Calculated properties

compound	system	method	length of the shortest adsorbate-to-surface B-O bond [Å]	largest adsorption-induced change in B-H bond length [Å]
BH3 adsorbate on the (101) surface of α-cristobalite SiO2 with a single silanol coverage of 4.9 per nm²	coverage 0.61 per nm², intact	r²SCAN+rVV10	1.65	0.025